Simulation summary

Cl-for-Ni substitution at the CSL interface of NiAl(110) and WC-type TaN(0001) (Ta-terminated), substituting on the most open Ni site, one solute atom per 1.51 nm², matched at 13:20 surface cells, rotated by 16.1°, TaN strained by 1.5% and -0.6% by r2SCAN (remark: not checked against measurements; an idealized interface, with no sites tried inside the TaN) -> segregation energy from a substitutional site in bulk NiAl (negative if bound) -1.42 eV
the reaction Ni(iPr-amd)2* → Ni(CH3CH(CH3)NC(CH3)NC(CH3)CH3)(iPr-amd)* + H* on Al/Ni-terminated NiAl(110) precovered with 2.4 CH3 per nm², 1.64 nm² cell, iPr-amd: N,N'-diisopropylacetamidinate by RPBE//rev-vdW-DF2 (remark: the surface itself rearranges; the clean surface was searched harder than the layer) -> energy of the transition state less that on the clean surface, both relative to the gas -0.23 eV
pristine (100) facet of Cu, ordered monolayer of the thiol C10H5F17S (R-SH → RS* + ½ H2, R = 1H,1H,2H,2H-perfluorodecyl), 3.16 molecules per nm², 1 per cell by r2SCAN+rVV10 on rev-vdW-DF2 geometries (remark: this kind of calculation missed its lab check; without the metal adatoms that real thiolates bind; such changes were mostly too negative) -> change in work function on coating 0.14 eV
the reactant complex of the gas-phase reaction Al(CH3CH(CH3)O)(CH3)2 + Si(NH2)4 → Al(CH3CH(CH3)O)(CH3)(NH2) + Si(CH3)(NH2)3, singlet; second reactant: a molecular model of an amino group; surface modeled: silicon nitride by PW6B95-D3(BJ)//ωB97X-D3(BJ) (remark: not checked against measurements) -> enthalpy at 298 K relative to the separated reactants -115.1 kJ/mol
a-InGaZnO4 (cooling rate 3 K/ps), Zn atom (neighbours O at 1.94, 1.95, 2.03 and 2.09 Å; nearest metal Zn at 2.67 Å), defect-free, quenched sample 4 by r2SCAN ΔSCF (remark: not checked against measurements; a learned potential made the glass) -> core-level Zn 2p binding-energy shift (relative to its element's mean in the defect-free film) 0.27 eV
SiBCN (amorphous, 8 at% H, model formula Si28B24N54C8H10), reaction Si-N + NH3 → Si-NH2 + H-N of one molecule with one Si-N bond, at one 1.71 Å bond picked for a low transition state, with the attacked Si bonded to 2 N and 1 C, and the leaving N to 3 Si at angles of 112° and 114° to the bond by r2SCAN on r2SCAN+rVV10 geometries (remark: the same calculation in r2SCAN+rVV10 missed its lab check on reaction energies; the glass is a bond-switching model; this glass's gap and easiest reactions may be those of defects; the attacked bond doesn't fully break) -> reaction energy (from the free gas and the empty glass, negative if favourable) -0.71 eV
clean RuAl(110), O atom (bonded to C, and to Al of the surface) of intact adsorbed COS, coverage 1.00 per nm² by RPBE ΔSCF on r2SCAN+rVV10 geometries (remark: its lab check passed, but had no case like this; at best metastable, as a reacted form is lower) -> core-level O 1s binding energy (from the Fermi level, calibrated to one measured line) 530.39 eV
amorphous In-Ga-Zn oxide (In:Ga:Zn = 5:1:6), O atom (bonded to 2 In and 2 Zn; 3.02 Å from the defect) at an O vacancy (charge 0; the missing O was bonded to 3 In and 1 Zn; nearest metals In at 1.5 Å, Zn at 1.8 Å, In at 2.3 Å, In at 2.9 Å and Zn at 3.3 Å) by r2SCAN (remark: not checked against measurements; a learned potential made the glass; with the core hole its sign may differ) -> initial-state O 1s binding-energy shift (relative to its element's mean in the defect-free film) -0.14 eV, initial-state O 1s binding-energy shift (relative to the same atom without the defect) 0.05 eV
Mo(110)/a-SiO2/Mo(110) stack with 1.8 extra O atoms per nm², Mo atom (bonded to 1 O at 2.22 Å, 10 Mo at 2.66 to 3.30 Å and 1 Si at 2.97 Å; in the electrode's outer plane) in a stack by LAK ΔSCF on r2SCAN geometries (remark: atoms' shifts narrowly missed their lab check; one small model of the interface; the stack has a lower, rebuilt form) -> core-level Mo 3d5/2 binding energy (from the Fermi level, calibrated to one measured line) 228.15 eV, core-level Mo 3d binding-energy shift (relative to the mean line inside the electrode) 0.03 eV
MoO2Cl2 adsorbed on Cl-precovered Mo(110) with 5.3 Cl atoms per nm², 1.12 nm² cell by rev-vdW-DF2 (remark: the layer rearranges into a higher form than its reference, and a lower one may exist; an adsorbed state may be short-lived; it may split as it lands) -> shortest bond from adsorbate Mo to surface Mo 2.53 Å, shortest bond from adsorbate Cl to surface Mo 2.59 Å, shortest bond from adsorbate O to surface Mo 2.06 Å, longest Mo-Cl bond length within the adsorbate 2.44 Å, longest Mo-O bond length within the adsorbate 2.13 Å
Li + Zr system (two neutral atoms in free space), lowest electronic state found, spin-unrestricted by scalar-relativistic r2SCAN -> net number of unpaired spins (0.1 Å apart) 5, net number of unpaired spins (0.125 Å apart) 5, net number of unpaired spins (0.15 Å apart) 5, net number of unpaired spins (0.2 Å apart) 5, net number of unpaired spins (0.25 Å apart) 5, net number of unpaired spins (0.3 Å apart) 5
free-standing (-101) slab of monoclinic (P21/c) ZrO2 with 8 cation layers, with 1 × (O replaced by NH) on each face per 35 Å² cell by one-shot HSE06 on r2SCAN+rVV10 orbitals and geometries (remark: this method missed its lab check; sensitive to the arrangement of H; the k-mesh can miss a band edge) -> ionisation energy (from the bulk band edge, mean of both faces) 7.06 eV
amorphous SiO2 surface with an OH density of 4.1 nm⁻², reaction O-[C4H12NSi]* + Mo(NtBu)2(NMe2)2 → O-Mo(NtBu)2(NMe2)* + [C4H12NSi]NMe2 (Mo(NtBu)2(NMe2)2 = bis(tert-butylimido)bis(dimethylamido)molybdenum) at a full inhibitor layer of bis(dimethylamino)dimethylsilane (bound by SiMe2(NMe2)2 + H* → SiC4H12N* + C2H7N; 2.1 per nm²), 1.45 nm² cell, gas at 10 Pa by transition-state theory on HSE06-D3(BJ)//r2SCAN+rVV10 (remark: not checked against measurements; from a constrained structure, not a true saddle; one patch of a glass that a learned potential made; the slab has a lower form; with estimated vibrations) -> log10 of the rate constant of the reaction from the adsorbed state in s⁻¹ (250 °C) -14.1
the (311) twin boundary in β-Sn by PBEsol (remark: not checked against measurements; the work of separation may be too high; the cut leaves faces that lie above the crystal's plain ones; may depend on the cell's size; the boundary is a wide layer) -> work of separation 1.01 J/m²
hcp Ru(11-20) with 3.8 Cl atoms per nm², deposited at random and annealed, mean of 2 samples, 80 Å² surface cell by r2SCAN + Boltzmann transport (remark: this method missed its lab check; the samples are probably one ordered structure) -> diffuseness 1 - p of electron scattering (share of drift momentum lost, 0 if specular) 0.778, added resistivity times thickness per surface of a thick film (averaged over current directions) 5.99 μΩ cm nm, added resistivity times thickness per surface of a thick film (current along [0001]) 3.13 μΩ cm nm, added resistivity times thickness per surface of a thick film (current along [1-100]) 8.86 μΩ cm nm
C dangling bond (backed by three Si, a C adatom over a second-layer C) near the interface of SiO2 on the polar faces of 4H-SiC, 0.5 Å into the amorphous SiO2 from interface 1, the Si face, (0001), of 4H-SiC against SiO2, total charge 0, reaction: C• + H2 → C-H + H by HSE06 (remark: one path at one site in one model; the released atom ends up bonded, not free; this method missed its lab check) -> energy of the initial state relative to the neutral dangling bond alone and H2 in the gas 0.11 eV, energy of the transition state relative to the neutral dangling bond alone and H2 in the gas 0.65 eV, energy of the final state relative to the neutral dangling bond alone and H2 in the gas -2.07 eV, reaction energy from separated reactants to separated products -0.12 eV